Calculated properties

GGA-PBEsol gives diffusion of Se along the fcc Ag Σ5 (210)[001] symmetric tilt GB (remark: the same calculation in r2SCAN missed its lab check) an energy penalty for substitutional occupancy by Se relative to its most stable state there of 0.00 eV and a relative energy of the Se interstitial or interstitialcy, referenced to the most stable Se state there of 0.37 eV.